DFT results

Compound  Functional  Remark  Standard deviation over sites of the reaction energy per H for filling the vacancy from H2 gas, charge state 0 empty and +1 filled, Fermi level at the CBM [eV]  Standard deviation over sites of the reaction energy per H for filling the vacancy from H2 gas, charge state +2 empty and +1 filled, Fermi level at the CBM [eV]
one H sitting in an O vacancy of amorphous In-Mg oxide having In:Mg = 5:1  r²SCAN  a learned potential made the glass; not checked against measurements  0.26  0.42